DFT results

## Ga$_3$Al$_3$Sb$_2$PAs$_3$ in Cm, monoclinic, (010) surface, 12.3 Å thick film
PBEsol+D3 results
remark: doubtful: it includes the strain energy of another functional's geometry
surface energy: 0.84 J m-2

## SnGe11 in P31m, Sb substituting for Ge (site 3 of 5), 1 in 66
LDA results
remark: doubtful: it includes the strain energy of another functional's geometry
ΔE$_{sub}$: 0.46 eV

## HfZrSe$_3$Te in P$\bar{3}$m1, trigonal, bromine substituting for selenium (Br$_\text{Se}$) (site 1 of 3), site fraction 1/18
HISS results
electronic density of states near the Fermi level (within about 0.4 eV): 0.193 states/eV per atom

## vanadium(III) chloride (VCl$_3$) in C2/m, monoclinic, sheet, 1 layer thick
r²SCAN+D3(BJ) results
remark: doubtful
energy of cleavage: 0.22 J m-2

## RuCoNiAl, (100) film, t ≈ 7 Å, outermost Al atoms replaced with Ir
PBEsol+DMFT results
calculated band gap: 0.00 eV

## IrRh in R$\bar{3}$m, rhombohedral, neutral carbon interstitial (C$_\text{i}$), 32-atom host supercell
HISS results
electronic density of states near the Fermi level (within about 0.4 eV): 0.727 states/eV per atom

## IrRhPd in P$\bar{3}$m1, trigonal, (10$\bar{1}$0) surface, 7.0 Å thick film
PBEsol results
surface energy: 2.62 J m-2

## TaRu$_2$Ge in I4/mmm, tetragonal, (100) surface, 10.3 Å thick film
PET-OMAD-S (machine-learned potential) results
surface energy: 2.22 J m-2